Simulation summary

Task: estimate the RPBE result for the (001) surface of Ta3Te (C2/m).
Answer: oxygen adsorption energy calculated with the RPBE functional -0.91 eV